Computed values

Q: What does DFT (PBE) give for hexagonal silicon(IV) oxide (space group P6_222)?
A: The energy relative to the C2221 structure is 9.51 meV/atom.

Task: estimate the DFT (PBEsol) result for monoclinic Ga3PAs2 (space group Cm) (ordered Imm2 structure).
Answer: calculated band gap 0.8 eV

Task: estimate the vdW-DF-cx result for HfZrCu6B (space group P4mm) (remark: doubtful: it includes the strain energy of another functional's geometry).
Answer: formation energy 0.0 eV per atom

Task: estimate the DFT (PBEsol) result for InAuPdSn (space group P3m1).
Answer: density of states within about 0.2 eV of the Fermi level 0.503 states/eV per atom, mean Fermi velocity 7.985 10⁵ m/s, Drude plasma energy (mean over directions) 7.112 eV, Drude plasma energy (in the basal plane) 7.726 eV, Drude plasma energy (along c) 5.691 eV and resistivity times mean free path, ρλ (mean over directions) 9.457 10⁻¹⁶ Ω m²

Task: estimate the PET-OMAD-S+D3(BJ) (machine-learned potential) result for hexagonal CaLiP (space group P-62m) (+2% equibiaxial strain in (0001)).
Answer: volume 18 Å³ per atom

Task: estimate the SevenNet-0 (machine-learned potential) result for monoclinic CrMo2Hf (space group P2/m) (remark: doubtful: it relaxed to a cell whose proportions differ from the given one's by over 8%).
Answer: formation energy 0.0 eV per atom

Task: estimate the PBEsol+D3(BJ) result for GaBBi2 (space group P3m1) (+1.6% biaxial strain in the (0001) plane, other dimensions held).
Answer: density of states within about 0.2 eV of the Fermi level 0.228 states/eV per atom

Task: estimate the AM05 result for TaNbMo2C2 (space group P3m1) (P3m1 order with 10% unlike pairs) (remark: doubtful: it includes the strain energy of another functional's geometry).
Answer: energy relative to the P3m1 order with 40% unlike pairs 18.44 meV/atom

Task: estimate the DFT (PBEsol) result for zinc-blende BP (space group F-43m) (+2.4% biaxial strain in the (110) plane).
Answer: calculated band gap 0.9 eV
In the lab, unstrained BP (F-43m) shows a band gap of 2.0 eV (298 K).

Q: What does MACE-MPA-0 (machine-learned potential) give for tetragonal LuNaO2 (space group I4_1/amd) (remark: without LO-TO splitting)?
A: The highest zone-center phonon is 428 cm⁻¹.

Task: estimate the DFT (PBE) result for orthorhombic TiSi3O8 (space group Immm).
Answer: electron effective mass 1.56 electron masses

Task: estimate the LDA (VWN) result for bcc platinum (remark: doubtful).
Answer: density of states within about 0.2 eV of the Fermi level 1.001 states/eV per atom

Q: What does r2SCAN meta-GGA give for trigonal MoZrN2 (space group P-3m1) (under uniaxial strain of -2% in the [1-100] direction)?
A: The density of states within about 0.2 eV of the Fermi level is 0.294 states/eV per atom and the mean Fermi velocity is 3.600 10⁵ m/s.

Task: estimate the DFT (PBEsol) result for orthorhombic TiZrHf2O8 (space group C222) (+3% equibiaxial strain in (001)).
Answer: energy relative to the unstrained cell 13.24 meV/atom and mean in-plane stress, positive in tension 5.474 GPa

Task: estimate the DFT (PBEsol) result for tetragonal CuAl (space group P4/mmm) (under uniaxial strain of -1.5% in the [110] direction).
Answer: mean transverse strain 0.559 %

Task: estimate the r2SCAN meta-GGA result for MoN (space group P63/mmc) (-0.8% biaxial strain in the (0001) plane).
Answer: density of states within about 0.2 eV of the Fermi level 0.345 states/eV per atom, energy relative to the unstrained cell 2.878 meV/atom and mean in-plane stress, positive in tension -5.963 GPa

Task: estimate the DFT-LDA result for a sheet of InSbSTe2 (remark: doubtful).
Answer: ionization energy 5.8 eV

Task: estimate the DFT (PBEsol) result for tetragonal InCsCl4 (space group P4_2/nmc).
Answer: volume 38 Å³ per atom

Task: estimate the MS2 result for rhombohedral CuAgCl2 (space group R3m) (6 GPa).
Answer: volume 19 Å³ per atom

Q: What does GFN1-xTB (tight binding) give for monoclinic GaB3N2P2 (space group Cm)?
A: The density of states within about 0.4 eV of the Fermi level is 0.118 states/eV per atom.

Q: What does PBE+U give for orthorhombic AgGdSiO4 (space group Pnma)?
A: The formation energy is -2.9 eV per atom.

Q: What does PET-OMat-S (machine-learned potential) give for tetragonal Sn2EuBaO6 (space group P4/mmm)?
A: The lowest optical phonon at the zone centre (negative if imaginary) is -109.3 cm⁻¹.

Q: What does DFT (PBEsol) give for LaSc2S4I (space group P4/mmm) (remark: doubtful)?
A: The mean electronic relative permittivity is 6.349 and the long-wavelength refractive index (mean over directions) is 2.520.

Task: estimate the DFT (PBEsol) result for trigonal CuAg2Co5 (space group P3m1) (-1.5% equibiaxial strain in (0001)).
Answer: density of states within about 0.2 eV of the Fermi level 0.804 states/eV per atom, spin polarisation near the Fermi level -59.69 %, largest spin moment on one atom 1.638 μB, energy relative to the unstrained cell 7.399 meV/atom and mean in-plane stress, positive in tension -6.605 GPa